First-principles data

Formula & Symmetry & Case & Method & Remark & Defect formation energy [eV] \\
\hline
V3Mo4 & R-3 & neutral Mo-on-V antisite, 28-atom cell, Mo-rich & HSE06 hybrid DFT & doubtful: it includes the strain energy of another functional's geometry & -0.36 \\
Sn3O4 & Pbam & neutral Sn vacancy (6-fold site), 42-atom cell, Sn-rich & rev-vdW-DF2 & doubtful: it includes the strain energy of another functional's geometry & 4.55 \\
triclinic Cd₃Zn₃S₄Se₂ & P1 & neutral native selenium interstitial (Seᵢ), pure-element reservoirs, 36-atom supercell & PET-OMat-S (machine-learned potential) & - & 1.69 \\
rhombohedral HfTaC₂ & R3̄m & neutral vacancy on the tantalum sublattice (V_Ta), pure-element reservoirs, 28-atom supercell & DFT (PBEsol) & - & 6.67 \\
K3NaP2O6F2 & P-3m1 & neutral F vacancy, 42-atom cell, from the pure elements & SCAN+rVV10 & doubtful: it includes the strain energy of another functional's geometry & 5.55 \\
orthorhombic SrPtO₃ & Cmcm & neutral vacancy on the platinum sublattice (V_Pt), pure-element reservoirs, 30-atom supercell & PBEsol+D3(BJ)-ATM & - & 3.87 \\
ScAg8Zn4 & C2/m & neutral Ag vacancy (12-fold site), 26-atom cell, from the pure elements & WC & doubtful: it includes the strain energy of another functional's geometry & 1.29 \\
trigonal BaIrPtO₆ & P312 & neutral native platinum interstitial (Ptᵢ), pure-element reservoirs, 27-atom supercell & LAK & doubtful: it includes the strain energy of another functional's geometry & 0.45 \\
monoclinic WTiSiGe₃ & C2 & neutral vacancy on the tungsten sublattice (V_W), pure-element reservoirs, 36-atom supercell & rev-vdW-DF2 & doubtful: it includes the strain energy of another functional's geometry & 0.73 \\
cubic Zr₄Bi₃ & I4̄3d & neutral vacancy on the bismuth sublattice (V_Bi), Zr-rich case, periodic cell with 28 atoms & HSE06 hybrid DFT & doubtful: it includes the strain energy of another functional's geometry & 0.98 \\
tetragonal Ca₂PtZn₃Ga₄ & P4̄m2 & neutral antisite gallium on the calcium sublattice (Ga_Ca), pure-element reservoirs, 30-atom supercell & PET-OMat-S (machine-learned potential) & - & 2.35 \\
rhombohedral KLi₆TaO₆ & R3̄m & neutral vacancy on the potassium sublattice (V_K), pure-element reservoirs, 56-atom supercell & r2SCAN+D3(BJ) & - & 3.94 \\
trigonal SrAg₂SeTe & P3m1 & neutral antisite selenium on the silver sublattice (Se_Ag) (next to 3 Ag, 3 Se and 1 Te), pure-element reservoirs, 30-atom supercell & r2SCAN meta-GGA & - & 1.33 \\
monoclinic Sn₂Ge₂SSe₇ & Pm & neutral hydrogen interstitial (Hᵢ), pure-element reservoirs, 24-atom supercell & r2SCAN+D3(BJ) & - & 0.14 \\
TiTaO4 & P21/c & neutral Ta-on-Ti antisite, 36-atom cell, from the pure elements & r2SCAN+D3(BJ) & doubtful: it includes the strain energy of another functional's geometry & 1.88 \\
monoclinic ordered Hf₀.₃₇₅Ti₀.₆₂₅Si & Pm & neutral antisite titanium on the hafnium sublattice (Ti_Hf) (site 1 of 3), pure-element reservoirs, 32-atom supercell & r2SCAN meta-GGA & - & 0.12 \\
orthorhombic Nb₄Mn₃Fe & Pmmm & neutral hydrogen interstitial (Hᵢ), pure-element reservoirs, 32-atom supercell & r2SCAN meta-GGA & - & -0.06 \\
tetragonal Sr₂CaCu₂ & P4/mbm & neutral boron interstitial (Bᵢ), pure-element reservoirs, 30-atom supercell & r2SCAN meta-GGA & - & 0.93 \\
Mg2MnI6 & - & neutral Mn vacancy in a sheet, 36-atom cell, from the pure elements & SevenNet-0 (machine-learned potential) & - & 1.41 \\
monoclinic Cs₂NaVO₄ & P2₁/m & neutral antisite cesium on the sodium sublattice (Cs_Na), pure-element reservoirs, 32-atom supercell & r2SCAN meta-GGA & - & 0.96 \\
cubic Y₄PdGa₁₂ & Im3̄m & neutral vacancy on the yttrium sublattice (V_Y), pure-element reservoirs, 34-atom supercell & r2SCAN meta-GGA & doubtful & 3.47 \\
YAl6 & P4/nbm & neutral O interstitial, 28-atom cell, Al-rich & HSE06 hybrid DFT & doubtful: it includes the strain energy of another functional's geometry & -3.36 \\
C49 TiSi₂ & - & neutral vacancy on the titanium sublattice (V_Ti), Ti-rich case, periodic cell with 30 atoms & DFT-LDA & doubtful: it includes the strain energy of another functional's geometry & 3.24 \\
hexagonal SrHfCu₄Al₂ & P6̄m2 & neutral vacancy on the strontium sublattice (V_Sr), pure-element reservoirs, 32-atom supercell & HSE06 hybrid DFT & doubtful: it includes the strain energy of another functional's geometry & 2.45 \\